{"compound": "ordered In0.6Al0.4P0.8Sb0.2", "space_group": "R3m, rhombohedral", "method": "GGA-PBEsol", "transverse acoustic velocity vT in polycrystalline form [km/s]": 2.801, "Debye temperature from elastic wave velocities [K]": 317.6}